First-principles data

At the HSE06 level, ordered CsPbI0.75Cl2.25 in Pm ((100) biaxial strain, ε_∥ = +3%, ε_⊥ = 0) shows a calculated smallest direct gap of 3.556 eV.